Computed values

uncovered (110) face of molybdenum, surface Mo atom (bonded to H and 10 Mo, and to Si of the adsorbate; 0.1 Å above the adsorbate-free surface's top heavy atom; one of 5 alike) beside reacted trisilylamine (split into H7NSi3 (on Mo) and 2 × H (on Mo)), coverage 0.89 per nm²
functional: RPBE ΔSCF on r2SCAN+rVV10 geometries
remark: its lab check passed, but had no case like this; other products may be lower
Mo 3d5/2 binding energy (referenced to the Fermi level, calibrated to one measured line): 227.70 eV
Mo 3d5/2 binding energy shift relative to the substrate peak: -0.19 eV